Simulation summary

Task: estimate the r2SCAN meta-GGA result for Zn$_2$SiTe$_4$ in I$\bar{4}$2m, #121 (remark: without LO-TO splitting).
Answer: top zone-centre optical mode 355 cm^-1

Q: What does r2SCAN meta-GGA give for Zr4Au4AlGa3 in P-43m (+3% uniaxial strain along [001], other dimensions held)?
A: The photon energy at which the absorption coefficient reaches 10 μm⁻¹ is 1.347 eV, the optical reflectance for 589 nm light is 52.70 %, the real part of the complex refractive index at 589 nm is 5.113, the imaginary refractive index (589 nm) is 2.422, the real part of the complex refractive index at 193 nm is 1.479 and the imaginary refractive index (193 nm) is 2.070.

Q: What does PBEsol+D3 give for C5H5BrClN in Pca21 (at 1.5 GPa) (remark: doubtful)?
A: The direction-averaged hole mass m$_h$ (harmonic mean) is 3.558 m_0.

Q: What does optB88-vdW give for Cu$_2$SiTe$_3$ in Cm, #8?
A: The density of states within about 0.4 eV of the Fermi energy is 0.342 states/eV per atom.

Task: estimate the PET-OMat-S (machine-learned potential) result for Si$_3$Ge$_5$ in P$\bar{4}$3m, #215.
Answer: formation energy 0.0 eV atom⁻¹

Q: What does SevenNet-0 (machine-learned potential) give for Li$_3$CdIr$_4$Rh$_4$Al$_4$ in P$\bar{4}$3m, #215?
A: The lowest ω$_{opt}$(Γ) (< 0 if imaginary) is 74.66 cm^-1.

Task: estimate the r2SCAN meta-GGA result for La$_3$Pd$_4$Cu$_4$ in Immm, #71.
Answer: cell volume per atom 19 Å^3/atom

Task: estimate the DFT (PBEsol) result for Cs$_3$AuGe$_4$ in Pmmn, #59.
Answer: calculated E$_{gap}$ 0.9 eV